DFT results

Crystal & Space group & Case & Functional & Ionization potential [eV] & experimental value \\
\hline
monoclinic SSeW & No. 8 & nanosheet, thickness 1 layer & DFT-LDA & 5.60 & - \\
Bi5SbTe9 & - & nanosheet & r2SCAN meta-GGA & 5.46 & - \\
trigonal SeTeZn2(11-20) surface & No. 156 & thickness t = 4.2 Å & PBE+D3(BJ) & 5.79 & - \\
orthorhombic BrGePPb & No. 31 & nanosheet, 2-layer-thick film & HSE06 hybrid DFT & 5.52 & - \\
ZrHfO4 & P2/c & (001) surface, 7.9 Å film & HSE06@PBE & 7.15 & - \\
orthorhombic CrO4Ta(010) surface & No. 65 & thickness t = 6.6 Å & GGA-PBE & 4.95 & - \\
wurtzite ZnSe & P63mc & (10-10) surface, 10.5 Å film & HSE06@PBE & 6.37 & ZnSe (F-43m): ionisation energy = 6.82 eV (vacuum-cleaved surface) \\
orthorhombic GeO4Sn(100) surface & No. 31 & thickness t = 9.3 Å & SCAN & 7.02 & - \\